rutile (titanium dioxide), hydrogen interstitial (H_i), q = +1 / r2SCAN (remark: such values missed their lab check, which had only other elements) / initial-state Ti 2p binding-energy shift from the perfect crystal (one atom 2.4 Å from the defect's centre) -0.19 eV / initial-state Ti 2p binding-energy shift from the perfect crystal (mean over 2 atoms 2.5 Å from the defect's centre) -0.06 eV / initial-state Ti 2p binding-energy shift from the perfect crystal (one atom 2.6 Å from the defect's centre) -0.08 eV / initial-state Ti 2p binding-energy shift from the perfect crystal (mean over 2 atoms 3.1 Å from the defect's centre) -0.03 eV